Calculated properties

According to DD-PBE0 on HSE06 geometries, Li on Ga's site next to P on N's site in wurtzite GaN (P63mc) (charge -1, spin 1/2, about C3v symmetry, nucleus: Ga with 4 N at 1.90 to 1.97 Å and 1 Li at 2.69 Å, 4.7 Å from the atom with the most spin, mean of 3 alike) (remark: the isotropic part lacks core polarization) has an isotropic ⁶⁹Ga hyperfine coupling a of -0.47 MHz and an axial ⁶⁹Ga hyperfine coupling b (A∥ = a + 2b) of 3.28 MHz.
According to DD-PBE0 on HSE06 geometries, a pair made of a S-on-As substitution and the Ga vacancy in zinc-blende gallium arsenide (No. 216) (charge -1, spin 1/2, about Cs symmetry, nucleus: Ga with 4 As at 2.46 to 2.50 Å, 2.47 Å from the atom with the most spin, mean of 2 alike) (remark: the isotropic part lacks core polarization) has an isotropic ⁶⁹Ga hyperfine coupling a of 31.7 MHz and an axial ⁶⁹Ga hyperfine coupling b (A∥ = a + 2b) of 9.73 MHz.
At the DD-PBE0 on HSE06 geometries level, a pair made of an Al-on-Ga substitution and a Zn-on-Ga substitution in monoclinic gallium(III) oxide (charge 0, spin 1/2, on the Ga site with 4 O at a mean 1.84 Å and the Ga site with 6 O at a mean 2.00 Å, about C1 symmetry, nucleus: Ga with 6 O at 1.93 to 2.09 Å, 3.43 Å from the atom with the most spin) (remark: the isotropic part lacks core polarization) shows an isotropic ⁶⁹Ga hyperfine coupling a of -15.2 MHz and an axial ⁶⁹Ga hyperfine coupling b (A∥ = a + 2b) of 0.38 MHz.